## orthorhombic VCaSe3 (Pnma)
HSEsol results
total magnetic moment per atom: 0.20 μB per atom

## monoclinic Ni5PtFe4 (C2/m)
r²SCAN results
total magnetic moment per atom: 1.55 μB per atom

## CoAg2Cu3 (P3m1)
r²SCAN results
total magnetic moment per atom: 0.32 μB per atom

## β-MnNi, +1% uniaxial strain along [001]
GGA-PBEsol results
total magnetic moment per atom: 2.14 μB per atom

## hexagonal NiCo3 (P6_3/mmc)
r²SCAN results
total magnetic moment per atom: 1.50 μB per atom

## monoclinic SnMnLi2S4 (Pc)
GGA-PBEsol results
total magnetic moment per atom: 0.62 μB per atom

## trigonal ZrVS2Se2 (P-3m1)
DFT-LDA results
total magnetic moment per atom: 0.15 μB per atom

## tetragonal Al2Co2RhIrTi2 (P-4m2)
GGA-PBEsol results
total magnetic moment per atom: 0.23 μB per atom

## rhombohedral BiOsCa2O6 (R-3), -3% biaxial strain in the (0001) plane
LMBJ results
total magnetic moment per atom: 0.30 μB per atom

## URh2Ge2 (P4/nmm)
HSE results
remark: not the ground state
total magnetic moment per atom: 0.49 μB per atom

## hexagonal VW3Se8 (P-6m2), +1.6% biaxial strain in the (10-10) plane, other dimensions held
HSE06+D3(BJ) results
total magnetic moment per atom: 0.08 μB per atom

## L10-ordered AuFe
DFT-LDA results
total magnetic moment per atom: 1.47 μB per atom

## Sc4CoAg3 (P4/mmm), +2.4% uniaxial strain along [001]
LDA+SOC results
total magnetic moment per atom: 0.00 μB per atom

## rhombohedral ZnPdCo2Sc4 (R-3m), spins alternating (10-10) planes
GGA-PBEsol results
total magnetic moment per atom: 0.00 μB per atom

## monoclinic FeO2Br (C2/m)
GGA-PBEsol results
total magnetic moment per atom: 0.00 μB per atom

## Hf2CoIn (P4/mmm), spins alternating (001) planes
HISS results
total magnetic moment per atom: 0.00 μB per atom